Calculated properties

We ran r2SCAN+U on K2UMoO6 in I4/mmm and found that its distance to the next valence band of its spin is 0.00 eV. When hexagonal AuAgLa in P-6m2 is calculated with DFT-r2SCAN, the permittivity at 633 nm (ε1) is -7.7 and the permittivity at 633 nm (ε2) is 7.8. We ran DFT-r2SCAN on cubic MnV6Si in Pm-3 and found that its energy of formation is -0.29 eV/atom. We ran DFT-r2SCAN on hexagonal Ta2BS in P63/mmc and found that its colour CIELAB (L*) is 73, its colour CIELAB (a*) is 5, its colour CIELAB (b*) is 6 and its colour CIELAB (C*) is 8. We ran r2SCAN with spin–orbit coupling on tetragonal MgFr2F4 in I4/mmm and found that its valence spin splitting is 0.00 meV, its valence spin splitting coefficient α is 0.00 eV Å, its conduction spin splitting is 0.00 meV and its conduction spin splitting coefficient α is 0.00 eV Å. We ran r2SCAN+U+rVV10 on monoclinic SnTiKCl6 in C2/c and found that its hole mass (along a) is 1.4 m_e and its hole mass (along b) is 12 m_e. When cubic Ni4Cu3CaO12 in Im-3 is calculated with r2SCAN+U, the plasma frequency is 2.64 eV, the rms Fermi velocity is 3.67 ×10⁵ m/s, the resistivity times mean free path is 27.0 ×10⁻¹⁶ Ω m² and the spin polarisation of current is 100 %. We ran DFT-r2SCAN on tetragonal GaRhRuV in P4mm and found that its states at the Fermi level per eV per atom of its element (V 3d) is 1.37, its states at the Fermi level per eV per atom of its element (Ru 4d) is 0.46, its states at the Fermi level per eV per atom of its element (Rh 4d) is 0.51, its states at the Fermi level per eV per atom of its element (Ga 4s) is 0.017 and its states at the Fermi level per eV per atom of its element (Ga 4p) is 0.080. We ran DFT-r2SCAN on rhombohedral Li2MoO4 (lithium orthomolybdate) in R-3 and found that its mean Bader basin volume (Li) is 3.1 Å³, its mean Bader basin volume (Mo) is 11.0 Å³ and its mean Bader basin volume (O) is 18.3 Å³. When monoclinic AgAsS2 in P21 is calculated with DFT-r2SCAN, the energy above hull is 30 meV/atom, the cohesive energy is 3.06 eV/atom and the density is 4.73 g/cm³. In experiments on AgAsS2 (smithite, C2/c), the density is 4.88 g/cm³. We ran DFT-r2SCAN on orthorhombic In4Mg3Ba2 in Cmce and found that its computed band gap is 0.00 eV. When orthorhombic Zn2Au8Ag3 in Cmmm is calculated with DFT-r2SCAN, the nearest neighbours (Au–Zn) is 2.62 Å and the nearest neighbours (Ag–Au) is 2.84 Å.